Simulation summary

At the DFT (LDA) level, PdBrCl in No. 9 (1 + 1 superlattice) shows a V/N of 23 Å^3/atom.
At the vdW-DF-cx level, an atomically thin sheet of TiS₂ (two layers, parallel, S over Ti) (remark: doubtful) shows a density of states within about 0.2 eV of the Fermi energy of 0.136 states/eV per atom.
According to SCAN, Cs2TlInCl6 in Fm-3m (1 + 1 superlattice) has a V/N of 34 Å^3/atom.
At the PBE+D3(BJ) level, an atomically thin sheet of WS₂ (two layers, turned 180°, S over S) shows a binding energy per unit area between the two layers of 0.364 J/m^2.
According to LDA (VWN), NiPtFe₂ in No. 123 (4 + 4 superlattice) has a net spin moment of 1.6 Bohr magnetons per atom.
At the WC level, Hf2CN in R-3m shows a density of states within about 0.4 eV of the Fermi energy of 0.241 states/eV per atom.
At the revTPSS level, NaLiSb2Se4 in Pmm2 (1 + 1 superlattice) shows a V/N of 24 Å^3/atom.
At the hybrid DFT (HSE06) level, an atomically thin sheet of TiSe₂ (two layers, parallel, Se over Se) shows a theoretical smallest valence-to-conduction band gap at the same k-point of 1.608 eV.
According to PBE+D3(BJ), an atomically thin sheet of VAsBr has an E_form of -0.2 eV/atom.
According to DFT (PBE), In2GaAlSb2As2 in Pm (1 + 1 superlattice) has a mean separation ⟨d⟩ between arsenic and its 4 closest neighbors of 2.611 Å and a mean separation ⟨d⟩ between antimony and its 4 closest neighbors of 2.767 Å.
At the PBE+D3(BJ) level, TiSnS4 in P3m1 shows an effective mass of electrons of 0.77 mₑ.
At the GFN1-xTB (tight binding) level, MoSeS in Pc (2 + 2 superlattice) (remark: doubtful: it relaxed to a cell whose proportions differ from the given one's by over 8%) shows a V/N of 19 Å^3/atom.
At the PBE+D3 level, Zn2TeSe in P3m1 shows a V/N of 26 Å^3/atom.
According to DFT (PBE), LiCuF2 in P63/mmc has a V/N of 10 Å^3/atom.
At the DFT (r2SCAN) level, Zr₂S₂SeTe in No. 8 (remark: doubtful: it includes the strain energy of another functional's geometry) shows an E_form of -1.5 eV/atom.
According to PBE+D3(BJ), an atomically thin sheet of InGaSeTe (two layers, turned 180°, Te over a hollow) has a binding energy per unit area between the two layers of 0.307 J/m^2.